Compound & Symmetry & Theory & Result & observed \\
\hline
YCl3 & C2/m & r²SCAN+D4 & calculated density 2.63 g/cm^3; decomposition energy (negative if stable) -831 meV atom⁻¹ & density = 2.61 g/cm³ (monoclinic, 298 K, X-ray density) \\
ordered Ge$_{0.5}$Si$_{0.5}$O$_{2}$ & I4$_{1}$md & DD-r²SCANH with spin-orbit coupling & calculated energy band gap 6.8 eV & - \\